[PBE+D3(BJ)] monoclinic Mo2 S3 Se1 [P2/m, no. 10]: average volume per atom = 17.9 A^3/atom
[PBE] MgCdZn2O4 [Pm], +2% biaxial strain in the (100) plane: average volume per atom = 13.4 A^3/atom